Computed values

* ordered Sn0.25Si0.75 (No. 156), uniaxial [0001] strain of -3%: TASK computed band gap 0.43 eV
* MgLa2Zn (P4/mmm): MACE-MPA-0 (machine-learned potential) Voigt–Reuss–Hill shear modulus 20.81 GPa, Young's modulus (Voigt–Reuss–Hill average) 53.04 GPa, stiffness matrix element C11 54.55 GPa, stiffness matrix element C12 31.73 GPa, stiffness matrix element C13 32.15 GPa, stiffness matrix element C33 51.82 GPa
* Bi1 S3 Si1 (No. 162): HSE06+D3 computed band gap 1.51 eV
* ordered InAs0.25P0.25Sb0.5 (No. 82): PBE0+SOC mean atomic volume 30.7 Å³ per atom